Computed values

formula; symmetry; method; heat of formation [eV per atom]
RbBiTe2; #166; DFT-r2SCAN; -0.7
Th2PON; #156; DFT-HSE06; -2.5
Zr2Ag; #139; DFT-PBEsol; -0.1
CsAs; #189; r2SCAN+rVV10; -0.5
Sr2HgUO6; #166; DFT-r2SCAN; -2.8
Hg2MoO4·H2O; #1; r2SCAN+rVV10; -1.3
Li2VO3; #44; r2SCAN+U; -2.4
NaCaBi; #194; r2SCAN+rVV10; -0.8
Zr3TaCN3; #221; DFT-r2SCAN; -1.5
Sr3Tl13; #229; DFT-PBEsol; -0.2
IrPtBe2; #225; DFT-r2SCAN; -0.7
Cs3OI; P63/mmc; r2SCAN+rVV10; -1.5